Calculated properties

HSE03 predicts that monoclinic HfZr3S2Se6 in Pm (remark: doubtful: the step to a band edge, which was taken from another method's bands, may not hold here) has a calculated E_gap of 0.69 eV.

DFT (PBEsol) gives monoclinic Au3CuSn4 in P2/m (uniaxial strain ∥ [001]: +1.5%) a cell volume per atom of 21.5 A^3/atom.

DFT (PBEsol) predicts that rhombohedral Hf7CN6 in R-3m ((0001) in-plane biaxial strain of +2%) has a cell volume per atom of 11.7 A^3/atom.

DFT-LDA gives monoclinic Ge2STe in Pm (shear strain of +4.5% between the [001] and [010] directions) an elastic strain energy of 1.801 meV per atom and a stress in shear of 0.532 GPa.